{"formula": "tetragonal Ta3S2", "sg": "I4/mmm", "xc": "HSE06+D3(BJ)", "remark": "doubtful: this method may have relaxed the cell to another structure than the given one", "D(E) averaged from about 0.2 eV below to about 0.2 eV above E_F [states/eV per atom]": 0.354}